HSE06+D3(BJ) predicts that NbSnS2Se2 [P-3m1] (-2.4% biaxial strain in the (0001) plane) has a cell volume per atom of 20.2 A^3/atom.
DFT (PBEsol) predicts that intermetallic NbZn2Ga [#123] (uniaxially strained by -0.75% along [100]) (remark: without LO-TO splitting) has a highest phonon wavenumber at q = 0 (without LO–TO splitting) of 257 cm⁻¹.